Simulation summary

compound, theory, relative energy (starting structure = 0) [eV]
"Si: the Si(001) surface with 1 C, 1 O and 2 H added, and 1 Si removed, structure 167d2a", PBEsol, -3.83